| crystal | space group | functional | result |
|---|---|---|---|
| C13H18N2O4 | No. 2 | r2SCAN+rVV10 | 2p orbital population per N atom (occupied states) 2.8; mean energy of the filled nitrogen 2p states measured from the valence band edge -6.13 eV |
| cubic Laves phase ZrFe2 | - | r²SCAN | 4d orbital population per Zr atom (occupied states) 3.2; EF-referenced center of mass of the occupied Zr 4d partial DOS -2.34 eV; 3d orbital population per Fe atom (occupied states) 6.7; EF-referenced center of mass of the occupied Fe 3d partial DOS -2.57 eV |
| La3RhTe2 | No. 139 | r2SCAN+rVV10 | 5s orbital population per Te atom (occupied states) 1.6; EF-referenced center of mass of the occupied Te 5s partial DOS -11.95 eV; 5p orbital population per Te atom (occupied states) 4.4; EF-referenced center of mass of the occupied Te 5p partial DOS -3.66 eV |
| PdSeIBr | No. 2 | r2SCAN+rVV10 | 4d orbital population per Pd atom (occupied states) 9.0; mean energy of the filled palladium 4d states measured from the valence band edge -2.65 eV; 4p orbital population per Se atom (occupied states) 4.0; mean energy of the filled selenium 4p states measured from the valence band edge -3.80 eV; 5p orbital population per I atom (occupied states) 5.1; mean energy of the filled iodine 5p states measured from the valence band edge -2.55 eV |
| Ca2(CN2)F2 | P-3m1 | r²SCAN | 2p orbital population per C atom (occupied states) 1.9; mean energy of the filled carbon 2p states measured from the valence band edge -4.18 eV; 2p orbital population per N atom (occupied states) 4.2; mean energy of the filled nitrogen 2p states measured from the valence band edge -2.53 eV; 2p orbital population per F atom (occupied states) 5.8; mean energy of the filled fluorine 2p states measured from the valence band edge -4.27 eV |
| Hg2Sb3Cl | C2/c | r2SCAN+rVV10 | 3p orbital population per Cl atom (occupied states) 5.7; mean energy of the filled chlorine 3p states measured from the valence band edge -2.33 eV |
| Pb2ScNbO6 | P21/c | r²SCAN | 6s orbital population per Pb atom (occupied states) 1.9; mean energy of the filled lead 6s states measured from the valence band edge -5.69 eV; 6p orbital population per Pb atom (occupied states) 0.8; mean energy of the filled lead 6p states measured from the valence band edge -3.39 eV; 3d orbital population per Sc atom (occupied states) 1.2; mean energy of the filled scandium 3d states measured from the valence band edge -3.21 eV |
| LaCuGe | No. 194 | r²SCAN | 5d orbital population per La atom (occupied states) 2.0; EF-referenced center of mass of the occupied La 5d partial DOS -2.57 eV; 4f orbital population per La atom (occupied states) 0.2; EF-referenced center of mass of the occupied La 4f partial DOS -1.74 eV; 3d orbital population per Cu atom (occupied states) 9.7; EF-referenced center of mass of the occupied Cu 3d partial DOS -3.33 eV |
| Mn2Fe3Ti(PO4)6 | No. 1 | r2SCAN+U | 3d orbital population per Mn atom (occupied states) 5.0; mean energy of the filled manganese 3d states measured from the valence band edge -3.06 eV; 3d orbital population per Fe atom (occupied states) 5.6; mean energy of the filled iron 3d states measured from the valence band edge -6.18 eV; 3d orbital population per Ti atom (occupied states) 1.9; mean energy of the filled titanium 3d states measured from the valence band edge -4.66 eV |
| LiCuCdF6 | No. 163 | r²SCAN | 3d orbital population per Cu atom (occupied states) 8.7; mean energy of the filled copper 3d states measured from the valence band edge -3.17 eV; 4d orbital population per Cd atom (occupied states) 9.9; mean energy of the filled cadmium 4d states measured from the valence band edge -4.77 eV; 2p orbital population per F atom (occupied states) 5.7; mean energy of the filled fluorine 2p states measured from the valence band edge -2.04 eV |
| Hf2ZrCoCu2Al3 | No. 38 | r²SCAN | 3d orbital population per Cu atom (occupied states) 9.6; EF-referenced center of mass of the occupied Cu 3d partial DOS -3.60 eV; 3p orbital population per Al atom (occupied states) 2.5; EF-referenced center of mass of the occupied Al 3p partial DOS -2.99 eV |
| Sr2Cu(SeO3)3 | No. 2 | r²SCAN | 3d orbital population per Cu atom (occupied states) 9.2; mean energy of the filled copper 3d states measured from the valence band edge -1.99 eV; 4p orbital population per Se atom (occupied states) 2.1; mean energy of the filled selenium 4p states measured from the valence band edge -5.34 eV; 2p orbital population per O atom (occupied states) 5.0; mean energy of the filled oxygen 2p states measured from the valence band edge -3.18 eV |
| BaCuFeF7 | No. 5 | r2SCAN+U | 2p orbital population per F atom (occupied states) 5.7; mean energy of the filled fluorine 2p states measured from the valence band edge -2.93 eV |
| Cs3Ba2PuO6 | No. 12 | r2SCAN+U | 5p orbital population per Cs atom (occupied states) 5.9; mean energy of the filled cesium 5p states measured from the valence band edge -8.69 eV; 5p orbital population per Ba atom (occupied states) 5.9; mean energy of the filled barium 5p states measured from the valence band edge -11.46 eV; 6d orbital population per Pu atom (occupied states) 1.7; mean energy of the filled plutonium 6d states measured from the valence band edge -2.57 eV |
| C3H5NO2SZn | No. 19 | r2SCAN+rVV10 | 2p orbital population per C atom (occupied states) 2.4; mean energy of the filled carbon 2p states measured from the valence band edge -5.43 eV; 2p orbital population per O atom (occupied states) 4.7; mean energy of the filled oxygen 2p states measured from the valence band edge -3.33 eV; 3p orbital population per S atom (occupied states) 4.6; mean energy of the filled sulfur 3p states measured from the valence band edge -1.82 eV |
| LaPtCuGe2 | I-4m2 | r²SCAN | 5d orbital population per La atom (occupied states) 2.2; EF-referenced center of mass of the occupied La 5d partial DOS -2.61 eV; 4f orbital population per La atom (occupied states) 0.2; EF-referenced center of mass of the occupied La 4f partial DOS -2.06 eV; 5d orbital population per Pt atom (occupied states) 9.0; EF-referenced center of mass of the occupied Pt 5d partial DOS -3.64 eV |
| TaFe5 | No. 216 | r²SCAN | 5d orbital population per Ta atom (occupied states) 4.2; EF-referenced center of mass of the occupied Ta 5d partial DOS -2.87 eV; 3d orbital population per Fe atom (occupied states) 6.7; EF-referenced center of mass of the occupied Fe 3d partial DOS -2.86 eV |
| C8H7NdO9 | No. 2 | r2SCAN+rVV10 | 2p orbital population per O atom (occupied states) 4.7; mean energy of the filled oxygen 2p states measured from the valence band edge -3.17 eV |
| Nb2VIr9 | P4/mmm | r²SCAN | 4d orbital population per Nb atom (occupied states) 4.1; EF-referenced center of mass of the occupied Nb 4d partial DOS -3.86 eV; 3d orbital population per V atom (occupied states) 3.8; EF-referenced center of mass of the occupied V 3d partial DOS -2.74 eV; 5d orbital population per Ir atom (occupied states) 7.9; EF-referenced center of mass of the occupied Ir 5d partial DOS -3.70 eV |
| ordered Rb1.5Na0.5S | No. 72 | r2SCAN+rVV10 | 4p orbital population per Rb atom (occupied states) 6.0; mean energy of the filled rubidium 4p states measured from the valence band edge -10.76 eV; 3p orbital population per S atom (occupied states) 5.4; mean energy of the filled sulfur 3p states measured from the valence band edge -0.42 eV |
| Ca5Pd2Pt | No. 140 | r²SCAN | 4d orbital population per Pd atom (occupied states) 9.7; EF-referenced center of mass of the occupied Pd 4d partial DOS -3.05 eV; 5d orbital population per Pt atom (occupied states) 9.5; EF-referenced center of mass of the occupied Pt 5d partial DOS -2.75 eV |
| CrMnGaC | P-3m1 | r²SCAN | 3d orbital population per Cr atom (occupied states) 5.1; EF-referenced center of mass of the occupied Cr 3d partial DOS -2.66 eV; 3d orbital population per Mn atom (occupied states) 5.7; EF-referenced center of mass of the occupied Mn 3d partial DOS -2.75 eV; 4s orbital population per Ga atom (occupied states) 1.1; EF-referenced center of mass of the occupied Ga 4s partial DOS -6.85 eV |
| Na2TlBiBr6 | No. 146 | r2SCAN+rVV10 | 6s orbital population per Tl atom (occupied states) 2.0; mean energy of the filled thallium 6s states measured from the valence band edge -3.43 eV; 6p orbital population per Tl atom (occupied states) 0.8; 6s orbital population per Bi atom (occupied states) 2.0; mean energy of the filled bismuth 6s states measured from the valence band edge -9.68 eV; 6p orbital population per Bi atom (occupied states) 2.0 |
| C12H16Cl2CuN8 | No. 15 | r2SCAN+rVV10 | 3d orbital population per Cu atom (occupied states) 9.3; mean energy of the filled copper 3d states measured from the valence band edge -2.13 eV; 2p orbital population per C atom (occupied states) 2.9; mean energy of the filled carbon 2p states measured from the valence band edge -4.66 eV; 2p orbital population per N atom (occupied states) 3.4; mean energy of the filled nitrogen 2p states measured from the valence band edge -5.48 eV |